A Zr-for-Hf substitution in hafnium oxide (space group Pca21) was studied in HSE06 (remark: less sure for a partly filled d or f shell; the carriers may be the host's own; a charge may not be stable; the host's gap may be too narrow), where its E(0/4-) - E_VBM equals 5.59 eV and its E_CBM - E(0/4-) equals 0.48 eV.

a free-standing (11-20) film of 10 cation layers cut from wurtzite (P63mc) GaN (with 1 H2O taken up on each face per 29 Å² cell) was studied in PBEsol on r2SCAN+rVV10 geometries (remark: not checked against measurements), where its excess energy over bulk wurtzite (space group P63mc) and isolated H2O at 0 K equals 132.4 meV per cation.

Within LAK on r2SCAN geometries, a Zn atom (neighbours O at 1.95, 1.96, 1.98 and 2.12 Å; nearest metal Zn at 2.75 Å; 2.27 Å from the defect) at an O vacancy (charge +1; the missing O was bonded to 1 Ga and 3 Zn; nearest metals Ga at 1.8 Å, Zn at 2.3 Å, Zn at 2.3 Å, Zn at 2.4 Å and Zn at 3.5 Å) in amorphous oxide of Ga and Zn in the atomic ratio 1:5 (remark: not checked against measurements; a learned potential made the glass; the isotropic part lacks core polarization; this form is never the stable one in HSE06) is found to have an isotropic ⁶⁷Zn hyperfine coupling constant of -7.5 MHz, a smallest-magnitude principal component of the zinc-67 hyperfine interaction of -4.3 MHz, an intermediate-magnitude principal value of the ⁶⁷Zn hyperfine tensor of -8.3 MHz and a largest-magnitude principal value of the ⁶⁷Zn hyperfine tensor of -9.8 MHz.

the gas-phase dissociation (CF3)2CO⁻ → CF3CO⁻ + CF3 (parent molecule: hexafluoroacetone) was studied in ωB97M-V//ωB97X-D3(BJ) (remark: not checked against measurements), where its 0 K dissociation energy equals 3.36 eV.

Within ωB97M-V//r2SCAN+rVV10, the reaction O-H* + RuCp2 → O-Ru(C5H5)* + CpH (RuCp2 = bis(cyclopentadienyl)ruthenium) at a full inhibitor layer of butylphosphonic acid (bound by BuPO3H2 + OH* → PC4H10O3* + H2O; 0.7 per nm²) on methyl-functionalized amorphous SiO2 (model of SiOCH) with 2.8 Si-CH3/nm² and 1.4 OH/nm² (1.45 nm² supercell) (remark: not checked against measurements; one patch of a glass that a learned potential made; the slab may have a lower form) is found to have a saddle-point energy relative to the isolated reactants of 2.13 eV, an ETS − EIS, with the adsorbed state as initial state (IS) of 2.95 eV, an increase in TS energy caused by the inhibitor, relative to the uninhibited surface, each at its best site of 0.48 eV, a reaction energy from the separated reactants to the adsorbed products of 1.26 eV and an energy of the separated products relative to the separated reactants of 2.65 eV.

the saddle point for C migration into the Ir(100) surface (carbon coverage 1.7 nm⁻², connecting the most favorable sites on the surface and at most 2.15 Å beneath it) was studied in rev-vdW-DF2 (remark: the real surface reconstructs, unlike this one), where its maximum host-atom displacement equals 1.13 Å and its host-lattice distortion energy E_dist equals 2.17 eV.

Within ωB97M-V//ωB97X-D3(BJ), the gas-phase electron-impact dissociative ionization e + IrO2 → IrO⁺ + O + 2e (remark: not checked against measurements; unsure, as CCSD(T) disagrees; includes a large, rough spin-orbit shift) is found to have a thermodynamic threshold energy at 0 K of 14.59 eV.

an O vacancy holding one H in amorphous In-Zn oxide (In:Zn = 1:1) was studied in HSE06 (remark: a learned potential made the glass; not checked against measurements; only 9 of 21 sites gave a value; in r2SCAN it would probably ionise first at some sites), where its site-to-site variation (standard deviation) of the lowest single-step migration energy, H moving among metals at charge +1 equals 0.50 eV.